1. HfZrO4 (Pc), Y_{Hf}-Y_{Hf}, ordered alloy: r2SCAN (remark: the host may rearrange around Y_Hf–Y_Hf(+1); the host may rearrange around Y_Hf(+1)) binding energy (> 0 is attractive) for Y_{Hf}^{0} + Y_{Hf}^{+1} → (Y_{Hf}–Y_{Hf})^{+1} 0.04 eV
2. m-HfO2, F_{O}-C_{O}: r2SCAN (remark: C_O–F_O(+7) has rearranged away from the named sites; C_O–F_O(+7) may not be converged; the host may rearrange around C_O(+6); C_O(+6) may not be converged) binding energy (> 0 is attractive) for C_{O}^{+6} + F_{O}^{+1} → (C_{O}–F_{O})^{+7} -1.30 eV
3. GaN, Cd_{Ga}-Be_{Ga}: r2SCAN (remark: the host may rearrange around Be_Ga–Cd_Ga(+1)) binding energy (> 0 is attractive) for Be_{Ga}^{0} + Cd_{Ga}^{+1} → (Be_{Ga}–Cd_{Ga})^{+1} -0.02 eV
4. α-quartz SiO2 (P3221), B on Si's site next to N on O's site: PBE0 binding energy (> 0 is attractive) for B_{Si}^{0} + N_{O}^{+1} → (B_{Si}–N_{O})^{+1} 2.84 eV, binding energy (> 0 is attractive) for B_{Si}^{0} + N_{O}^{0} → (B_{Si}–N_{O})^{0} 1.73 eV, binding energy (> 0 is attractive) for B_{Si}^{-1} + N_{O}^{0} → (B_{Si}–N_{O})^{-1} 0.23 eV, binding energy (> 0 is attractive) for B_{Si}^{-1} + N_{O}^{-1} → (B_{Si}–N_{O})^{-2} -1.77 eV
5. InGaZnO4 (P2/m), N on O's site next to Sn on In's site, an ordered alloy: r2SCAN (remark: N_O–Sn_In(+5) may not be converged; N_O(+4) may not be converged) binding energy (> 0 is attractive) for N_{O}^{+4} + Sn_{In}^{+1} → (N_{O}–Sn_{In})^{+5} -1.29 eV
6. monoclinic ZrO2 (P21/c), F_{O}-Al_{Zr}: HSE06 binding energy (> 0 is attractive) for Al_{Zr}^{0} + F_{O}^{+1} → (Al_{Zr}–F_{O})^{+1} 0.19 eV, binding energy (> 0 is attractive) for Al_{Zr}^{-1} + F_{O}^{+1} → (Al_{Zr}–F_{O})^{0} 0.65 eV
7. sapphire (Al2O3), O_{i}-F_{O}: PBE0 (remark: the host may rearrange around F_O–O_i(+2)) binding energy (> 0 is attractive) for F_{O}^{+1} + O_{i}^{+1} → (F_{O}–O_{i})^{+2} 0.09 eV
8. β-Ga2O3, S_{O}-Fe_{Ga}: HSE06 (remark: Fe_Ga–S_O(+6) may not be converged; the host may rearrange around Fe_Ga–S_O(+6); S_O(+4) may not be converged; the host may rearrange around S_O(+4)) binding energy (> 0 is attractive) for Fermi level at the host's own trapped hole's level 0.47 eV